First-principles data

When Cu$_{2}$ZrSe$_{2}$S (#12) is calculated with DFT (r2SCAN), the formation energy per atom is -0.94 eV per atom. When MgPd5Bi (P4/mmm) is calculated with DFT (r2SCAN), the formation energy per atom is -0.39 eV per atom. When Zr$_{4}$AlGe$_{7}$ (#119) is calculated with DFT (r2SCAN), the formation energy per atom is -0.64 eV per atom. We ran r2SCAN+rVV10 on Ag$_{8}$Cd$_{4}$PdGe$_{3}$Te$_{12}$Se$_{4}$ (#8) and found that its formation energy per atom is -0.17 eV per atom. We ran DFT (r2SCAN) on Zr2ReFe3 (R-3m) and found that its formation energy per atom is -0.21 eV per atom. We ran DFT (r2SCAN) on Sr$_{2}$Ni$_{2}$Cu$_{15}$ (#166) and found that its formation energy per atom is 0.00 eV per atom. When L12 CrPt3 (Pm-3m) is calculated with DFT (r2SCAN), the formation energy per atom is -0.34 eV per atom. We ran DFT (r2SCAN) on Mg$_{7}$Ag$_{2}$ (#164) and found that its formation energy per atom is -0.08 eV per atom. We ran r2SCAN+rVV10 on Zr$_{3}$Ga$_{3}$Al (#12) and found that its formation energy per atom is -0.69 eV per atom. We ran DFT (r2SCAN) on MnAu$_{12}$Zn$_{3}$ (#187) and found that its formation energy per atom is -0.14 eV per atom. We ran DFT (r2SCAN) on Nb$_{2}$Cr$_{4}$Si$_{5}$ (#72) (no spin) and found that its formation energy per atom is -0.39 eV per atom. When SrB$_{2}$S$_{4}$ (#14) is calculated with hybrid DFT (HSE06), the formation energy per atom is -1.06 eV per atom. We ran r2SCAN+rVV10 on ScNiZn (#63) and found that its formation energy per atom is -0.48 eV per atom. When Cu$_{6}$ZnGe (#187) is calculated with DFT (r2SCAN), the formation energy per atom is -0.03 eV per atom. When Mg$_{15}$TaSi$_{16}$O$_{48}$ (#8) is calculated with DFT (r2SCAN), the formation energy per atom is -2.76 eV per atom. We ran r2SCAN+U+rVV10 on AgCuF3 (P21/c) and found that its formation energy per atom is -1.60 eV per atom.